Compound  Symmetry  Case  Theory  Remark  Highest zone-center phonon frequency [cm-1]
RhLi2CsCl6  R-3  6 GPa  HSE06  without LO-TO splitting  393